Simulation summary

| Crystal | Symmetry | Case | Functional | Remark | Result |
|---|---|---|---|---|---|
| Si₂Zr | Cmcm | Nb at the Zr position | r2SCAN | not checked against measurements | Nb impurity formation energy, referenced to bulk Nb and bulk Zr 1.01 eV |
| Si₂W | I4/mmm | N interstitial, energetically preferred site, N with 2 Si and 2 W neighbors, NH₃ as the N source, H₂ released | r²SCAN+rVV10 on rescaled r²SCAN geometries | not checked against measurements | solution energy without ZPE correction 4.11 eV; ZPE-corrected solution energy (ZPE from r2SCAN) 3.72 eV |
| Si₂Ta | P6₂22 | Zr at the Si position | r2SCAN | not checked against measurements | Zr impurity formation energy, referenced to bulk Zr and bulk Si 2.03 eV |
| N₅Ta₄ | I4/m | Ga at the N position, lowest-energy inequivalent site | PBEsol on r²SCAN geometries | not checked against measurements | solution energy of Ga relative to bulk Ga and N₂ 4.73 eV |
| B₂Ti | P6/mmm | Pt at the Ti position | optB86b-vdW on r²SCAN geometries | not checked against measurements; may not be converged with the cell's size | Pt impurity formation energy, referenced to bulk Pt and bulk Ti 5.88 eV |
| an extra Co atom in amorphous Ta2O5 | - | charge 0, mean over cells' lowest sites | r2SCAN | not checked against measurements; a learned potential made the glass; charge or spin leaves the guest in some cells; an electronic state is unsure | solution energy referenced to bulk Co 1.81 eV; solution energy referenced to the isolated Co atom -2.82 eV |
| B₂Zr | P6/mmm | fluorine trapped by the zirconium vacancy, F neighboring 1 B, incl. Zr vacancy formation, μ_F from HF with H₂ as product, μ_Zr from pure Zr | RPBE on rescaled r²SCAN geometries | not checked against measurements | solution energy without ZPE correction 7.77 eV; ZPE-corrected solution energy (ZPE from r2SCAN) 7.73 eV |
| VSi2 | P6222 | N trapped at a vacancy of Si, N next to 1 Si and 3 V, including the vacancy's formation, N taken from N2 gas, removed Si referred to the pure element | RPBE on rescaled r²SCAN geometries | not checked against measurements | solution energy without ZPE correction 2.83 eV; ZPE-corrected solution energy (ZPE from r2SCAN) 2.84 eV |
| single Ca interstitial in borosilicate glass containing four B per 15 Si atoms | - | charge state q = 0, lowest-energy site per supercell, averaged over supercells | r2SCAN | not checked against measurements; the glass is a bond-switching model | solution energy referenced to bulk Ca -0.88 eV; solution energy referenced to the isolated Ca atom -2.98 eV |
| SiTi | Pnma | Au at the Ti position | RPBE on r²SCAN geometries | not checked against measurements | Au impurity formation energy, referenced to bulk Au and bulk Ti 3.13 eV |
| N₆Ta₅ | P6₃/mcm | Li at the Ta position, lowest-energy inequivalent site | PBEsol on r²SCAN geometries | not checked against measurements | Li impurity formation energy, referenced to bulk Li and bulk Ta -0.98 eV |
| Si₃Ti₅ | P6₃/mcm | Nb interstitial | PBEsol on r²SCAN geometries | not checked against measurements; it pushes an atom of Ti off its site | solution energy of Nb relative to bulk Nb 2.71 eV |
| Ta2N | P-31m | Br trapped at a vacancy of Ta, Br next to 7 Ta and 4 N, including the vacancy's formation, Br taken from Br2 gas, removed Ta referred to the pure element | r2SCAN | not checked against measurements | solution energy without ZPE correction 4.25 eV; dissolution energy including zero-point vibrational energy 4.28 eV |
| CZr | Fm3̄m | fluorine trapped by the zirconium vacancy, V_Zr-trapped F, 5 Zr/2 C coordination, host C relaxed away from lattice sites, V_Zr formation counted, F delivered by HF with H₂ evolved, pure Zr reference | r²SCAN+rVV10 on rescaled r²SCAN geometries | not checked against measurements | solution energy without ZPE correction 5.58 eV; ZPE-corrected solution energy (ZPE from r2SCAN) 5.52 eV |
| Ni₃Si | Pm3̄m | Rh interstitial | r2SCAN | not checked against measurements; it pushes an atom of Ni off its site | solution energy of Rh relative to bulk Rh 3.75 eV |
| NTi₂ | P4₂/mnm | Fe at the N position, chemical potentials bounded by the elemental phases or spontaneous vacancy formation, competing compounds not considered | r2SCAN | not checked against measurements | defect formation energy of dissolved Fe, Ti-rich chemical potentials, bulk Fe reference 2.37 eV; defect formation energy of dissolved Fe, N-rich chemical potentials, bulk Fe reference 6.78 eV |
| Al₃Ni₂ | P3̄m1 | Ge at the Ni position, chemical potentials bounded by the elemental phases or spontaneous vacancy formation, competing compounds not considered | PBEsol on r²SCAN geometries | not checked against measurements | defect formation energy of dissolved Ge, Ni-rich chemical potentials, bulk Ge reference 1.94 eV; defect formation energy of dissolved Ge, Al-rich chemical potentials, bulk Ge reference 0.38 eV |
| RhSi | Pnma | He trapped at a vacancy of Si, He next to 4 Rh, including the vacancy's formation, He taken from He gas, removed Si referred to the pure element | RPBE on rescaled r²SCAN geometries | not checked against measurements | solution energy without ZPE correction 4.27 eV; ZPE-corrected solution energy (ZPE from r2SCAN) 4.34 eV |
| La interstitial in a-Na₂Si₂O₅ | - | q = +3, midgap Fermi level, mean over the most stable site in each supercell | r2SCAN | not checked against measurements; a learned potential made the glass | solution energy referenced to bulk La -4.40 eV; solution energy referenced to the isolated La atom -8.33 eV |
| Sr interstitial in a-La₂O₃ | - | q = +2, midgap Fermi level, mean over the most stable site in each supercell | PBEsol on r²SCAN geometries | not checked against measurements; a learned potential made the glass; the glass settled further in some cells; this method may prefer other sites | solution energy referenced to bulk Sr -4.78 eV; solution energy referenced to the isolated Sr atom -6.59 eV |
| NbC | Fm-3m | Ni on Nb's site | optB86b-vdW on r²SCAN geometries | not checked against measurements | Ni impurity formation energy, referenced to bulk Ni and bulk Nb 3.95 eV |
| Mo2C | Pbcn | interstitial B, most stable site, B next to 6 Mo and 2 C, B taken from α-rhombohedral B | PBEsol on rescaled r²SCAN geometries | not checked against measurements | solution energy without ZPE correction 0.67 eV |
| amorphous MgSiO₃ network | - | one He atom, lowest-energy interstitial site of one cell, centre 2.64 Å from the nearest pristine host atom, shortest contact with the host He···O 2.67 Å | r²SCAN on r²SCAN+rVV10 geometries | not checked against measurements; a learned potential made the glass | ΔE_sol (free gas → dissolved state, negative if exothermic) 0.07 eV |
| amorphous GeSe network | - | one H2 molecule, lowest-energy interstitial site of one cell, centre 3.35 Å from the nearest pristine host atom, shortest contact with the host H···Se 3.09 Å | r²SCAN on r²SCAN+rVV10 geometries | not checked against measurements; a learned potential made the glass | ΔE_sol (free gas → dissolved state, negative if exothermic) -0.02 eV |